DFT results

| formula | symmetry | case | theory | result | experiment |
|---|---|---|---|---|---|
| Ba2N2Cl | C2/c | - | DFT-PBEsol | K0 43 GPa | - |
| Zn2SeTe | Pmn2_1 | - | MN12-SX | theoretical minimum vertical band gap 1.878 eV | ZnSe0.5Te0.5 (alloy, F-43m): band gap 2.12 eV |
| TaAu3SeTe3 | R3m | - | DFT-PBEsol | me* 0.31 m_0 | - |
| CdRb2Cl2Br2 | I4/mmm | - | DFT-HSE06 | lowest zone-centre optic mode frequency (negative when imaginary) 40.64 1/cm | - |
| InNdOSe2 | P4/nmm | at 4.5 GPa | DFT-r2SCAN | V/N 20.8 Å^3/atom | - |
| In2GaAs3 | P3m1 | - | DFT-HSE06 | E_f -0.38 eV per atom | - |
| cobalt aluminide | P4/mmm | - | DFT-r2SCAN | phonon-limited basal-plane resistivity at 300 K 3.443 μΩ cm; ρph(300 K) along c 3.430 μΩ cm; electron-phonon coupling constant λ 0.056; electron mean free path (EMFP) at 300 K 86.27 nm | CoAl (Pm-3m): resistivity 16.6 μΩ cm |
| Zn3RuY4 | P4/mmm | lattice fixed to that of Y4RuCu3 | DFT-r2SCAN | DOS near EF (about ±0.2 eV) 0.749 states/eV per atom | - |